Simulation summary

Q: What does PBE+D3(BJ) give for a freestanding sheet of monoclinic CoFeO<sub>4</sub> [No. 10] (layer number N = 1)?
A: The energy of formation is -0.98 eV per atom.